compound & case & theory & remark & shortest C–Si bond [Å] & longest C–Si bond length [Å] & surface–adsorbate C–B bond length [Å] \\
\hline
bare 4H-SiC(11-20) & surface C atom (bonded to 3 Si, and to B of the adsorbate; 0.1 Å above the adsorbate-free surface's top heavy atom) beside reacted BCl3 (split into BCl2 (on C and Si) and Cl (on Si)), coverage 0.93 per nm² & r2SCAN+rVV10 & other products may be lower & 1.87 & 1.97 & 1.52 \\